H-Si(111) surface with each top Si atom singly terminated, etch step (*Si)GeH2Cl + HF(g) → *SiH + GeH2ClF(g) (HF breaking the last Ge-Si back bond), cell area 1.15 nm² by HSE06-D3(BJ)//r2SCAN+rVV10 with a CCSD(T) cluster correction (remark: r2SCAN+rVV10 missed its lab check on barriers) → activation barrier (from the adsorbed state) 2.40 eV, transition-state energy (relative to the separated reactants) 2.16 eV, reverse barrier (from the adsorbed products) 2.30 eV
bare non-crystalline InGaZnO₄, Cl atom (bonded to Ga, and to Zn of the surface) of intact adsorbed GaCl3, 0.86 nm⁻² coverage by HSE06 ΔSCF on r2SCAN+rVV10 geometries (remark: its lab check passed, but had no case like this; one small patch, and a learned potential made the glass; partly dissociated, with a bond stretched by over 18%) → core-level Cl 2p3/2 binding energy (from the vacuum level of the adsorbate-free surface, calibrated to one measured line) 204.40 eV
hydrogenated amorphous silicon carbon nitride (SiCN:H) with 39 at.% H (model composition Si₃₆N₂₂C₂₈H₅₄), reaction Si-C + H2S → Si-SH + H-C of one molecule with one Si-C bond, scission of a representative 1.9 Å bond, with 1 N and 3 C around the attacked silicon and 1 H and 3 Si around the leaving carbon, whose other bonds lie 104°, 110° and 121° from it by PBE0-D3(BJ) on r2SCAN+rVV10 geometries (remark: the same calculation in r2SCAN+rVV10 missed its lab check on reaction energies; the glass is a bond-switching model) → reaction energy (from the free gas and the empty glass, negative if favourable) 1.85 eV
SiClI₃ on Si-terminated HfSi(210) (b < c < a setting) by detailed balance with unit sticking on RPBE//rev-vdW-DF2 (remark: the same calculation in rev-vdW-DF2 missed its lab check on binding energies; an adsorbate has partly split; a pose with a barely broken bond is lower; some starts fell apart, so it may be short-lived) → log10 of the desorption rate constant in s⁻¹ (200 °C) 6.6, log10 of the desorption rate constant in s⁻¹ (300 °C) 8.3, log10 of the desorption rate constant in s⁻¹ (400 °C) 9.5